Calculations on Li3CeBi2 (space group P-3m1) (+0.75% biaxial strain in the (10-10) plane) with TASK yield a net moment of 0.17 μB/atom.
Calculations on Heusler MnIr2Al (space group Fm-3m) with r2SCAN+rVV10 yield a net moment of 1.02 μB/atom.
Calculations on ScPdCoGa (space group F-43m, No. 216) with DFT-PBEsol (remark: not the ground state) yield a net moment of 0.20 μB/atom.
With DFT-PBEsol, we obtain for CoAlF6 (space group R-3) a net moment of 0.50 μB/atom.